Computed values

Compound; Space group; System; Method; Remark; Result
O vacancy with added NH near the interface of amorphous HfO2 on amorphous SiO2; -; in the amorphous HfO2, 0.3 Å away from interface 1; HSE06 hybrid DFT; "one site in one model; a metastable level; this method missed its lab check"; thermodynamic transition level ε(+2/+1) relative to the valence band maximum of amorphous HfO2 1.24 eV
elementary step SiHCl3* → SiHCl2* + Cl* on NiSi(111) (Ni/Si termination, CH2CHCH2 precoverage 1.7 nm⁻²); -; in-plane cell area 1.16 nm²; harmonic transition-state theory on RPBE//rev-vdW-DF2; the saddle is mainly another motion than the bond's breaking; 300 °C reverse rate constant per site at unit coverages, log10(k/s⁻¹) -4.7
GaN; -; Li dopant on a Ga site complexed with a Mg dopant on a Ga site, M_tot = 1 μ_B at q = 0, M_tot = 2 μ_B at q = -1, metastable state at q = -1; DD-r2SCAN; such values missed their lab check; "vertical excitation energy from the defect level to the CBM, initial charge state -1 1.82 eV; vertical transition energy for radiative hole capture, initial charge state -1 1.87 eV"
ZrSSe stacked AbC BaC on a SnSe2 layer, its Se side down and S side up (Se-Zr-S); -; stacking listed bottom to top, anions in uppercase, layers strained to a common in-plane lattice constant; rev-vdW-DF2; not checked against measurements; "absolute VBM position (referenced to the vacuum above) -6.029 eV; CB edge position vs. top vacuum level -5.421 eV"
In-Ga-Zn oxide (amorphous, 3:1:1 metal atomic ratio); -; "Ga atom (with a share of the trapped electrons; neighbours O at 1.89, 1.89 and 1.93 Å; nearest metal Ga at 2.45 Å; 4.5 Å from the defect) at interstitial H (charge -1; as a hydroxyl; nearest metals Zn at 2.5 Å, In at 2.6 Å, In at 2.6 Å, Ga at 2.6 Å and In at 2.9 Å)"; HSE06 on r2SCAN geometries; "such values missed their lab check; a learned potential made the glass; metals trap two of the electrons, and in HSE06 such forms are almost never as stable as charge +1; includes a lasting rearrangement of the glass"; "⁷¹Ga C_Q -17.5 MHz; electric-field-gradient (EFG) asymmetry η 0.37"
In-Ga-Zn oxide (amorphous, 1:4:1 metal atomic ratio); -; Ga atom (bonded to 4 O at 1.81 to 1.87 Å) (the lower in coupling of 2 such), quenched structure 5, no defects; LAK on r2SCAN geometries; "such values missed their lab check; a learned potential made the glass"; ⁷¹Ga C_Q -19.9 MHz
gas-phase dissociative ionization e⁻ + AlMe2(iPr-amd) → AlMe2⁺ + iPr-amd + 2 e⁻; -; iPr-amd: N,N'-diisopropylacetamidinato; B2GP-PLYP-D3(BJ)//ωB97X-D3(BJ); not checked against measurements; minimum energy thermochemically required for the reaction at 0 K 11.46 eV
monoclinic O2Zr; P21/c; Ti dopant on a Zr site, total magnetic moment 0 μB for q = 0 and 1 μB for q = -1; HISS; such values missed their lab check; "Franck–Condon shift d_FC in charge state 0, from the geometry of charge state -1 1.12 eV; electron–phonon coupling strength (Huang–Rhys factor) in charge state 0, from the geometry of charge state -1 18; ħω_eff, charge state q = 0, along the 0/-1 configuration coordinate 57 meV; Franck–Condon shift d_FC in charge state -1, from the geometry of charge state 0 1.20 eV; electron–phonon coupling strength (Huang–Rhys factor) in charge state -1, from the geometry of charge state 0 20; ħω_eff, charge state q = -1, along the 0/-1 configuration coordinate 54 meV"
In-Ga-Zn oxide (amorphous, 2:3:1 metal atomic ratio); -; "O atom (bonded to 1 In and 2 Ga; to 2 In and 2 Ga without the defect; 2.35 Å from the defect) at an O vacancy (charge +2; the missing O was bonded to 1 In and 2 Ga; nearest metals In at 1.9 Å, Ga at 2.5 Å, Ga at 2.6 Å, Ga at 3.0 Å and Ga at 3.3 Å)"; HSE06 on r2SCAN geometries; "such values missed their lab check; a learned potential made the glass"; ¹⁷O quadrupolar coupling constant C_Q 5.26 MHz
NO on hydroxylated wurtzite ZnO(0001) (5.6 bridging OH/nm²); -; intact molecule, surface coverage 0.92 nm^-2; RPBE-D3//r2SCAN+rVV10; "not checked against measurements; a self-trapped state could be lower; the gap nearly closes, so it's sensitive to the cell and method; the slab has an unscreened polarization field; a bond of the surface opens"; E_ad (negative values indicate attraction to the surface) -0.63 eV
initially clean cubic TaN(100) after adsorption of 7.8 O atoms per nm²; -; surface area of 0.77 nm² per cell; r2SCAN+rVV10; "a rebuilt layer, which a real surface needn't reach; from a provisional projection; r2SCAN+rVV10's magnetism here may be an artefact; the starting surface has a lower form"; "average ICOHP per intact Ta–N backbond prior to modification, for raised surface Ta coordinated to 4 added O -3.91 eV; avg. intact Ta-N back-bond ICOHP (after modification, lifted surface Ta bonded to 4 added O) -7.92 eV"
IrCp adsorbed on Ir(100); -; -; rev-vdW-DF2; -; "minimum Ir(ads)-Ir(surf) bond distance 2.60 Å; longest Ir–C bond in the adsorbed species 2.26 Å; longest C–C bond in the adsorbed species 1.44 Å"
normal spinel Al2MgO4; -; Gd dopant on a Mg site, each chemical potential set to the energy per atom of the pure element; HSE06 hybrid DFT; "a lower state may be missing; the guest's 4f shell is frozen; not checked against measurements"; "E_form (E_F at midgap) -0.03 eV; q minimizing the formation energy E_f(q) at E_F = E_g/2 above the VBM 1 e; formation energy (charge +1, Fermi level at VBM) -3.62 eV"
rutile O2Ti; -; Cr dopant on a Ti site, charge +1, spin 1/2, about C1 symmetry, nucleus: Ti with 6 O at 1.90 to 2.01 Å, 2.94 Å from the atom with the most spin; PBEsol on HSE06 geometries; not checked against measurements; quadrupole coupling constant eQV_zz/h for titanium-47 -22.5 MHz
Si2Cl6(ads) → SiCl2SiCl3(ads) + Cl(ads) on Mo3Si(110) (Si termination, F precoverage 14.8 nm⁻²); -; in-plane cell area 1.35 nm²; harmonic transition-state theory on rev-vdW-DF2; "this method missed its lab check on clean surfaces' barriers; the surface itself rearranges; the layer rearranges into a lower form than its reference; the layer has a lower arrangement that the search missed; counts from the reactant's rearranged layer; the top may be too high, as its layer is in a higher form than the reactant's; may include a further rebuilding of the surface; a lower path may have been missed; may be too fast, as any rise to the separated fragments isn't counted"; "log10 of the forward rate constant in s⁻¹ at 200 °C -14.1; log10 of the forward rate constant in s⁻¹ at 300 °C -9.6; log10 of the forward rate constant in s⁻¹ at 400 °C -6.5"
rock-salt MgO with 2 Nb for Mg and 6 Li for Mg in 16 formula units; -; lowest arrangement found, stress-free, space group Fmmm; r2SCAN+rVV10; not checked against measurements; "VBM O fraction 0.96; fraction of Nb character at the bottom of the conduction band 0.71; fraction of O character at the bottom of the conduction band 0.27"